First-principles data

compound; system; method; remark; trap charge state in equilibrium with E_F at E_v of 4H-SiC [e]; most stable charge state when E_F lies at the CBM of 4H-SiC [e]
Si dangling bond (backed by three C) with B in place of the Si near the interface of SiO2 on the polar faces of 4H-SiC (model 3); 0.7 Å into the 4H-SiC from interface 1, the Si face, (0001), of 4H-SiC against SiO2; TASK; "one site in one model; shallow levels aren't counted"; 0.00; -1